Relaxed structures from a DFT study of Co (Fm-3m); in shear on (111) along [1-10]

They can include metastable forms, forms that only their symmetry keeps from distorting, and reference structures, such as a clean host or a free molecule. Many lattices were held, and may come from another functional.

The crystal (Co, net moment 1.6 μB), relaxed in PBEsol with its shear strain held at 1.4% and its other strains free:
{"group": "P-1", "cell": {"a": 2.44, "b": 2.448, "c": 2.452, "alpha": 119.8, "beta": 119.49, "gamma": 90.43}, "sites": [["Co", "1a", 0, 0, 0]]}

The crystal (Co, net moment 1.6 μB), relaxed in PBEsol with its shear strain held at 3.5% and its other strains free:
{"group": "P-1", "cell": {"a": 2.425, "b": 2.441, "c": 2.45, "alpha": 119.45, "beta": 118.67, "gamma": 91.2}, "sites": [["Co", "1a", 0, 0, 0]]}

The crystal (Co, net moment 1.6 μB), relaxed in PBEsol with its shear strain held at 7% and its other strains free:
{"group": "P-1", "cell": {"a": 2.404, "b": 2.43, "c": 2.444, "alpha": 118.74, "beta": 117.23, "gamma": 92.8}, "sites": [["Co", "1a", 0, 0, 0]]}

The crystal (Co, net moment 1.6 μB), relaxed in PBEsol with its shear strain held at 10.5% and its other strains free:
{"group": "P-1", "cell": {"a": 2.389, "b": 2.42, "c": 2.435, "alpha": 117.83, "beta": 115.7, "gamma": 94.83}, "sites": [["Co", "1a", 0, 0, 0]]}

The crystal (Co, net moment 1.6 μB), relaxed in PBEsol with its shear strain held at 17.5% and its other strains free:
{"group": "P-1", "cell": {"a": 2.378, "b": 2.407, "c": 2.414, "alpha": 115.84, "beta": 112.49, "gamma": 99.6}, "sites": [["Co", "1a", 0, 0, 0]]}

The crystal (Co, net moment 1.6 μB), relaxed in PBEsol with its shear strain held at 12.25% and its other strains free:
{"group": "P-1", "cell": {"a": 2.385, "b": 2.417, "c": 2.429, "alpha": 117.33, "beta": 114.91, "gamma": 95.98}, "sites": [["Co", "1a", 0, 0, 0]]}

The crystal (Co, net moment 1.6 μB), relaxed in PBEsol with its shear strain held at 14% and its other strains free:
{"group": "P-1", "cell": {"a": 2.382, "b": 2.413, "c": 2.424, "alpha": 116.83, "beta": 114.1, "gamma": 97.18}, "sites": [["Co", "1a", 0, 0, 0]]}

The crystal (Co, net moment 1.8 μB), relaxed in r2SCAN with its shear strain held at 1.4% and its other strains free:
{"group": "P-1", "cell": {"a": 2.471, "b": 2.477, "c": 2.482, "alpha": 119.75, "beta": 119.5, "gamma": 90.44}, "sites": [["Co", "1a", 0, 0, 0]]}

The crystal (Co, net moment 1.8 μB), relaxed in r2SCAN with its shear strain held at 3.5% and its other strains free:
{"group": "P-1", "cell": {"a": 2.455, "b": 2.469, "c": 2.48, "alpha": 119.34, "beta": 118.7, "gamma": 91.26}, "sites": [["Co", "1a", 0, 0, 0]]}

The crystal (Co, net moment 1.9 μB), relaxed in r2SCAN with its shear strain held at 7% and its other strains free:
{"group": "P-1", "cell": {"a": 2.435, "b": 2.458, "c": 2.473, "alpha": 118.59, "beta": 117.24, "gamma": 92.97}, "sites": [["Co", "1a", 0, 0, 0]]}

The crystal (Co, net moment 1.9 μB), relaxed in r2SCAN with its shear strain held at 14% and its other strains free:
{"group": "P-1", "cell": {"a": 2.424, "b": 2.43, "c": 2.432, "alpha": 115.06, "beta": 114.21, "gamma": 99.42}, "sites": [["Co", "1a", 0, 0, 0]]}

The crystal (Co, net moment 1.9 μB), relaxed in r2SCAN with its shear strain held at 8.75% and its other strains free:
{"group": "P-1", "cell": {"a": 2.428, "b": 2.453, "c": 2.468, "alpha": 118.18, "beta": 116.46, "gamma": 93.96}, "sites": [["Co", "1a", 0, 0, 0]]}

The crystal (Co, net moment 1.9 μB), relaxed in r2SCAN with its shear strain held at 12.25% and its other strains free:
{"group": "P-1", "cell": {"a": 2.418, "b": 2.441, "c": 2.45, "alpha": 116.91, "beta": 114.87, "gamma": 96.65}, "sites": [["Co", "1a", 0, 0, 0]]}

The crystal (Co, net moment 1.9 μB), relaxed in r2SCAN with its shear strain held at 11.37% and its other strains free:
{"group": "P-1", "cell": {"a": 2.419, "b": 2.445, "c": 2.457, "alpha": 117.42, "beta": 115.26, "gamma": 95.72}, "sites": [["Co", "1a", 0, 0, 0]]}

The crystal (Co, net moment 1.9 μB), relaxed in r2SCAN with its shear strain held at 10.5% and its other strains free:
{"group": "P-1", "cell": {"a": 2.421, "b": 2.448, "c": 2.461, "alpha": 117.71, "beta": 115.66, "gamma": 95.08}, "sites": [["Co", "1a", 0, 0, 0]]}

The crystal (Co, net moment 1.7 μB), relaxed in RPBE with its shear strain held at 1.4% and its other strains free:
{"group": "P-1", "cell": {"a": 2.502, "b": 2.509, "c": 2.514, "alpha": 119.8, "beta": 119.49, "gamma": 90.43}, "sites": [["Co", "1a", 0, 0, 0]]}

The crystal (Co, net moment 1.7 μB), relaxed in RPBE with its shear strain held at 3.5% and its other strains free:
{"group": "P-1", "cell": {"a": 2.486, "b": 2.502, "c": 2.511, "alpha": 119.43, "beta": 118.67, "gamma": 91.23}, "sites": [["Co", "1a", 0, 0, 0]]}

The crystal (Co, net moment 1.7 μB), relaxed in RPBE with its shear strain held at 7% and its other strains free:
{"group": "P-1", "cell": {"a": 2.465, "b": 2.491, "c": 2.504, "alpha": 118.67, "beta": 117.21, "gamma": 92.92}, "sites": [["Co", "1a", 0, 0, 0]]}

The crystal (Co, net moment 1.7 μB), relaxed in RPBE with its shear strain held at 10.5% and its other strains free:
{"group": "P-1", "cell": {"a": 2.453, "b": 2.48, "c": 2.492, "alpha": 117.6, "beta": 115.68, "gamma": 95.19}, "sites": [["Co", "1a", 0, 0, 0]]}

The crystal (Co, net moment 1.7 μB), relaxed in RPBE with its shear strain held at 14% and its other strains free:
{"group": "P-1", "cell": {"a": 2.446, "b": 2.472, "c": 2.481, "alpha": 116.42, "beta": 114.13, "gamma": 97.69}, "sites": [["Co", "1a", 0, 0, 0]]}

The crystal (Co, net moment 1.7 μB), relaxed in RPBE with its shear strain held at 17.5% and its other strains free:
{"group": "P-1", "cell": {"a": 2.446, "b": 2.467, "c": 2.471, "alpha": 115.36, "beta": 112.5, "gamma": 100.32}, "sites": [["Co", "1a", 0, 0, 0]]}

The crystal (Co, net moment 1.7 μB), relaxed in RPBE with its shear strain held at 12.25% and its other strains free:
{"group": "P-1", "cell": {"a": 2.449, "b": 2.476, "c": 2.486, "alpha": 116.99, "beta": 114.92, "gamma": 96.44}, "sites": [["Co", "1a", 0, 0, 0]]}

The crystal (Co, net moment 1.7 μB), relaxed in RPBE with its shear strain held at 11.37% and its other strains free:
{"group": "P-1", "cell": {"a": 2.451, "b": 2.478, "c": 2.489, "alpha": 117.3, "beta": 115.3, "gamma": 95.81}, "sites": [["Co", "1a", 0, 0, 0]]}
